Computed values

Crystal	System	Method	Remark	Result
the aqueous cleavage of the Sn-O bond of Sn(OH)3-OZn(OH)(H2O)2 (a cluster model of an oxide of In, Ga, Zn or Sn, such as IGZO or ITO) by oxalic acid	3 further explicit waters, etchant at 1 mol/L, a path on which the metal first binds the new group	ωB97M-V/C-PCM//B3LYP-D4	this method missed its lab check; includes the metal's uptake of water; the metal may hold too few waters; forms with a further bridge, which can be much lower, were left out	Gibbs free energy of the product complex relative to the separated reactants at 25 °C -178.9 kJ/mol
Fe_i in a-SiN:H ([H] = 20 at.%)	q = 0, cell-to-cell mean	r2SCAN	the glass is a bond-switching model	Bader charge of Fe at the transition state of migration 1.05 e; total magnetic moment at the transition state of migration 3.5 μ_B; Fe nearest-neighbor distance at the top of the migration barrier 1.82 Å; strain energy of the glass at the transition state of migration 5.29 eV
wurtzite-type AlN with zinc substituted on 8.33% and zirconium on 8.33% of the cation sites	(0001) epitaxial film, +2% biaxial strain, alloy modeled by one Al₄₀Zn₄Zr₄N₄₈ SQS, polarization reversal of 48 formula units along the lowest path found without constraints	PBEsol	not checked against measurements	energy barrier for polarization reversal 70.5 meV per formula unit
a-In-Ga-O (cation ratio In:Ga = 1:1)	O atom (bonded to 2 In and 1 Ga; 3.80 Å from the defect) at an O vacancy holding one H (charge +1; as H on metal; the missing O was bonded to 3 Ga; nearest metals Ga at 1.7 Å, Ga at 2.0 Å, Ga at 2.3 Å, Ga at 3.3 Å and In at 3.5 Å)	r2SCAN	such values missed their lab check; a learned potential made the glass	¹⁷O quadrupole coupling constant (C_Q) 4.96 MHz; η (EFG) 0.64